DFT results

DD-PBE0 on HSE06 geometries gives a pair made of an O monovacancy and an O monovacancy in monoclinic InGaZnO4 (IGZO) [P2/m, no. 10] (Ga and Zn ordered in rows, charge +1, spin 1/2, on the O site with 3 In and 1 Zn at a mean 2.12 Å and the O site with 3 In and 1 Zn at a mean 2.12 Å, about C2h symmetry, nucleus: In with 4 O at 2.17 to 2.26 Å, 3.3 Å from the atom with the most spin, mean of 2 alike) (remark: this charge is never the stable one) a CQ(¹¹⁵In) of 235 MHz and a local spin population from Voronoi analysis of 0.084 electrons.